First-principles data

- elemental silicon (Fd-3m, #227), interstitial Ni at the Frank partial of vacancy type, Burgers vector 1/3⟨111⟩, line along ⟨110⟩, fault plane (111), core structure: 5/7 ring, with every atom fourfold, one defect per 15.4 Å of line: r2SCAN distance from Ni to its nearest atom (at the core, charge 0) 2.18 Å, Löwdin charge of Ni (at the core, charge 0) 0.52 e, distance of its best site from the core's centre (charge 0) 1.7 Å, excess Voronoi volume of its best site in the clean core (charge 0) 2.8 %